DFT results

[HSE06+D3(BJ)] SnTeSe4 [C2/m]: effective mass of electrons = 0.24 m_0